We ran DFT (PBEsol) on Ba2 Cl2 P1 Tl1 (space group P-6m2) (+3% equibiaxial strain in (0001)) and found that its energy relative to the unstrained cell is 10.16 meV/atom and its mean in-plane stress, positive in tension is 1.665 GPa.
We ran PET-OMat-S (machine-learned potential) on Lu1 Mn6 Se8 (space group Fm-3m) (-1% [111] uniaxial strain) (remark: not the ground state) and found that its energy relative to the unstrained cell is 0.258 meV/atom and its uniaxial stress, positive in tension is -0.278 GPa.